Calculated properties

We ran r2SCAN on B at the fcc Cu Σ5 (310)[001] symmetric tilt GB (substituting on the most compressed Cu site, one solute atom per 0.81 nm²) (remark: this method missed its lab check) and found that its solute binding energy relative to an interstitial site in bulk Cu, negative if bound is -0.85 eV.
When B at the coincidence-site interface formed by joining Cu(111) to Ru(0001) (one solute atom per 0.72 nm², matched at 13:12 surface cells, rotated by 16.1°, Ru strained by -2.7% and -2.7%) is calculated with RPBE (remark: not checked against measurements; an idealized interface, with no sites tried inside the Ru), the impurity segregation energy at the preferred site with respect to an interstitial position in bulk Cu (negative = exothermic) is -1.75 eV.
We ran RPBE on C at the coincidence interface of Cu(111) with Ti-terminated TiN(111) (one solute atom per 0.66 nm², matched at 4:3 surface cells, rotated by 30°, TiN strained by -2.4% and -2.4%) (remark: not checked against measurements; an idealized interface, with no sites tried inside the TiN) and found that its impurity segregation energy at the preferred site with respect to an interstitial position in bulk Cu (negative = exothermic) is -2.19 eV.
When H at the Cu(111)/β-Si₃N₄(0001) coincidence interface (one solute atom per 0.50 nm², matched at 9:1 surface cells, rotated by 0°, Si3N4 strained by -0.3% and -0.3%) is calculated with r2SCAN (remark: not checked against measurements; an idealized interface, with no sites tried inside the Si3N4), the impurity segregation energy at the preferred site with respect to an interstitial position in bulk Cu (negative = exothermic) is -0.46 eV.
When C at the Cu/rock-salt TaN coincidence interface (Cu(111) ∥ TaN(111), Ta-terminated) (one solute atom per 0.72 nm², matched at 13:9 surface cells, rotated by 13.9°, TaN strained by -2.3% and -2.3%) is calculated with RPBE (remark: not checked against measurements; an idealized interface, with no sites tried inside the TaN; the partner has distorted), the impurity segregation energy at the preferred site with respect to an interstitial position in bulk Cu (negative = exothermic) is -2.05 eV.
We ran r2SCAN on C at the Cu(111)/N-terminated wurtzite AlN(000-1) coincidence interface (most stable interstitial site, one solute atom per 0.72 nm², matched at 13:9 surface cells, rotated by 13.9°, AlN strained by -2.2% and -2.2%) (remark: not checked against measurements; an idealized interface, with no sites tried inside the AlN) and found that its solute binding energy relative to an interstitial site in bulk Cu, negative if bound is -0.58 eV.
When O-doped Cu(111)/bilayer graphene coincidence interface (one solute atom per 0.66 nm², matched at 12:13 surface cells, rotated by 16.1°, graphene strained by -1.5% and -1.5%) is calculated with rev-vdW-DF2 (remark: not checked against measurements; an idealized interface, with no sites tried inside the graphene), the impurity segregation energy at the preferred site with respect to an interstitial position in bulk Cu (negative = exothermic) is -1.58 eV.
We ran r2SCAN on H at the coincidence-site interface formed by joining Cu(111) to Ti(0001) (one solute atom per 0.66 nm², matched at 4:3 surface cells, rotated by 30°, Ti strained by -0.6% and -0.6%) (remark: not checked against measurements; an idealized interface, with no sites tried inside the Ti) and found that its impurity segregation energy at the preferred site with respect to an interstitial position in bulk Cu (negative = exothermic) is -0.90 eV.